Computed values

MFM capacitor at V = 0 (film: Pca21 Hf0.5Zr0.5O2 (111), both electrodes: Ru (0001)), 6 cation monolayers, chemically ordered alloy, epitaxially strained hcp Ru, ideal abrupt monodomain, nonpolar reference cubic fluorite, Al substituted for the electrode metal in the plane next to the film at the top interface, P pointing into the top interface / r2SCAN+rVV10 (remark: not checked against measurements) / Pz(mid-film structure) − Pz(cubic fluorite) at zero field 28.7 μC/cm2 / electric displacement field at the center of the film 27.6 μC/cm2 / through-thickness strain in the middle of the film relative to bulk strained to the same in-plane lattice 0.1 % / mean out-of-plane polar shift between the cation and anion sublattices in the bulk 0.17 angstrom
shorted FeCAP made of (001)-oriented Pca21 Hf0.5Zr0.5O2 and (111)-oriented, nitrogen-terminated TiN electrodes, 8 cation planes across the film, ordered alloy, misfit taken up by straining the rock-salt TiN, abrupt single-domain approximation, P measured from cubic fluorite, 1/2 O inserted per terminal cation at the top interface, downward polarization / r2SCAN+rVV10 (remark: not checked against measurements; an electrode reconstructed) / Pz(mid-film structure) − Pz(cubic fluorite) at zero field 65.0 μC/cm2 / electric displacement field at the center of the film 68.2 μC/cm2 / through-thickness strain in the middle of the film relative to bulk strained to the same in-plane lattice -0.6 %